Calculated properties

nickel iridium germanide NiIrGe2 [P21/m] / DFT-r2SCAN / average DOS within approximately ±0.2 eV of the Fermi level: 0.331 states/eV per atom